Simulation summary

## AuInSn$_{3}$ in Cc, #9, +1% biaxial strain in the (100) plane, other dimensions held
DFT-PBE results
average nearest-neighbor distance: 2.920 Å
shortest Au nearest-neighbour distance: 2.905 Å
longest Au bond length in the first coordination shell: 2.974 Å

## Ni3Cu3Sn2 in Pmm2, +4.5% shear strain between [010] and [001]
DFT-PBE results
average nearest-neighbor distance: 2.591 Å
shortest Cu nearest-neighbour distance: 2.501 Å
longest Cu bond length in the first coordination shell: 2.984 Å

## Y$_{4}$MnCuTi$_{2}$O$_{12}$ in P$\bar{1}$, #2, -4.5% biaxial strain in the (001) plane, other dimensions held
DFT-PBE results
average nearest-neighbor distance: 1.975 Å
shortest Mn nearest-neighbour distance: 1.875 Å
longest Mn bond length in the first coordination shell: 2.114 Å

## NbMoTe$_{4}$, ultrathin sheet, -0.5% biaxial strain in its plane
DFT-PBE results
average nearest-neighbor distance: 2.781 Å
thickness between the outermost atoms: 4.277 Å
shortest Mo nearest-neighbour distance: 2.729 Å
longest Mo bond length in the first coordination shell: 2.921 Å

## Na2TaNbO6 in R3, +3% biaxial strain in the (0001) plane, other dimensions held
DFT-PBE results
average nearest-neighbor distance: 2.050 Å
shortest Ta nearest-neighbour distance: 1.915 Å
longest Ta bond length in the first coordination shell: 2.146 Å

## CdZnTe$_{2}$ in P3m1, #156, +1.5% biaxial strain in the (0001) plane, other dimensions held
DFT-PBE results
average nearest-neighbor distance: 2.752 Å
shortest Te nearest-neighbour distance: 2.696 Å
longest Te bond length in the first coordination shell: 2.877 Å

## SnS, ultrathin sheet
DFT-PBEsol results
average nearest-neighbor distance: 2.556 Å
thickness between the outermost atoms: 2.844 Å
unit cell dimension a: 4.035 Å
lattice constant b: 4.086 Å
average distance from the Sn site to its 3 nearest neighbors: 2.701 Å

## InNbO$_{3}$ in R32, #155, on the lattice of InVO3
DFT-PBE results
average nearest-neighbor distance: 2.009 Å
average distance from the Nb site to its 6 nearest neighbors: 2.007 Å

## CsPbI3 in Pm-3m, on the lattice of CsPbBr3
DFT-PBEsol results
average nearest-neighbor distance: 3.177 Å
average distance from the I site to its 2 nearest neighbors: 2.934 Å

## Sc$_{2}$InN$_{3}$ in Immm, #71, +2.25% shear strain between [100] and [010]
DFT-PBEsol results
average nearest-neighbor distance: 2.225 Å
shortest In nearest-neighbour distance: 2.270 Å
longest In bond length in the first coordination shell: 2.330 Å

## PtCoSi$_{2}$ in Pmc2$_{1}$, #26, +2.4% uniaxial strain along [100], other dimensions held
DFT-PBE results
average nearest-neighbor distance: 2.321 Å
shortest Co nearest-neighbour distance: 2.289 Å
longest Co bond length in the first coordination shell: 2.909 Å

## MoSSe, ultrathin sheet, +1.5% biaxial strain in its plane
DFT (r2SCAN) results
average nearest-neighbor distance: 2.456 Å
thickness between the outermost atoms: 3.346 Å
shortest Se nearest-neighbour distance: 2.531 Å
longest Se bond length in the first coordination shell: 2.548 Å

## HfTi3AlN3 in P-6m2, +2% uniaxial strain along [11-20], other dimensions held
DFT-PBEsol results
average nearest-neighbor distance: 2.199 Å
shortest Hf nearest-neighbour distance: 2.192 Å
longest Hf bond length in the first coordination shell: 2.224 Å

## Nb$_{2}$ReMoS$_{8}$, ultrathin sheet
DFT-PBE results
average nearest-neighbor distance: 2.415 Å
thickness between the outermost atoms: 3.146 Å
unit cell dimension a: 6.507 Å
lattice constant b: 11.28 Å
average distance from the Re site to its 6 nearest neighbors: 2.406 Å

## SbAs in R3m, +1.5% shear strain between [11-20] and [0001]
DFT (r2SCAN) results
average nearest-neighbor distance: 2.725 Å
shortest As nearest-neighbour distance: 2.725 Å
longest As bond length in the first coordination shell: 2.736 Å

## AlVTe$_{4}$ in P$\bar{6}$m2, #187, on the lattice of GaVTe4
PBE+D3(BJ) results
average nearest-neighbor distance: 2.742 Å
average distance from the Al site to its 6 nearest neighbors: 2.774 Å